Computed values

1. gas-phase reaction SiH₂Cl₂ + HBr → SiHBrCl₂ + H₂: ωB97X-D3(BJ) ΔS‡ (298 K, 1 bar, singlet path, vs. separated reactants) -132.7 J/(mol K), ΔE_ZPE (singlet TS minus separated reactants) 2.3 kJ mol⁻¹
2. gas-phase ligand exchange between SiHCl(CH₂CH₃)₂ and Zn(C₂H₅)₂ to form SiH(CH₂CH₃)₃ and Zn(C₂H₅)Cl: ωB97X-D3(BJ) ΔS‡ (298 K, 1 bar, singlet path, vs. separated reactants) -207.9 J/(mol K), ΔE_ZPE (singlet TS minus separated reactants) 4.1 kJ mol⁻¹
3. the gas-phase oxidative addition Ru(CH2CHCH2)2 + H2O → RuH(CH2CHCH2)2(OH): ωB97X-D3(BJ) ΔS‡ (298 K, 1 bar, singlet path, vs. separated reactants) -154.5 J/(mol K), ΔE_ZPE (singlet TS minus separated reactants) 3.8 kJ mol⁻¹
4. the gas-phase reaction MoH2Cp2 + Si(NH2)(OSiH3)3 → MoH(NHSi(OSiH3)3)Cp2 + H2, second reactant: a molecular model of an amino group on oxide; surface modeled: silicon oxynitride: ωB97X-D3(BJ) ΔS‡ (298 K, 1 bar, singlet path, vs. separated reactants) -218.7 J/(mol K), ΔE_ZPE (singlet TS minus separated reactants) -4.4 kJ mol⁻¹
5. reaction Al(CH₃)₂Cl(g) + Si₂Cl₆(g) → Al(SiCl₃)(CH₃)Cl(g) + SiCl₃CH₃(g): ωB97X-D3(BJ) ΔS‡ (298 K, 1 bar, singlet path, vs. separated reactants) -212.5 J/(mol K), ΔE_ZPE (singlet TS minus separated reactants) 7.3 kJ mol⁻¹
6. gas-phase reaction of IrH(CO)₃ with Si₂H₆ giving the oxidative-addition product IrH(SiH₃)₂(CO)₃: ωB97X-D3(BJ) ΔS‡ (298 K, 1 bar, singlet path, vs. separated reactants) -159.0 J/(mol K), ΔE_ZPE (singlet TS minus separated reactants) 6.2 kJ mol⁻¹
7. the gas-phase protolysis Sc(Me-amd)Cp2 + HI → Sc(Me-amd)CpI + CpH, Me-amd: N,N'-dimethylacetamidinate: ωB97X-D3(BJ) ΔS‡ (298 K, 1 bar, singlet path, vs. separated reactants) -167.4 J/(mol K), ΔE_ZPE (singlet TS minus separated reactants) 1.8 kJ mol⁻¹
8. gas-phase reaction MoI₄ + H₂O₂ → Mo(OOH)I₃ + HI: ωB97X-D3(BJ) ΔS‡ for the triplet channel referenced to the isolated reactants (T = 298 K, p = 1 bar) -161.2 J/(mol K), ZPE correction to ΔH‡ (triplet surface, relative to separated reactants) -9.6 kJ mol⁻¹